Simulation summary

HSE06 gives Ga$_3$AlN$_3$Sb (R3m, rhombohedral) a N(E) within ~0.2 eV of E$_F$ of 0.140 states/eV per atom.
r2SCAN gives YRu2In2C (P4/mmm) a N(E) within ~0.2 eV of E$_F$ of 0.502 states/eV per atom, a ħω_p (directional average) of 3.620 eV, a free-carrier plasma energy in the ab plane of 3.235 eV, an intraband plasma energy for polarisation parallel to the c axis of 4.288 eV, an orientationally averaged ρλ figure of merit of 15.25 10⁻¹⁶ Ω m² and a resistivity–mean free path product in the basal plane of 18.70 10⁻¹⁶ Ω m².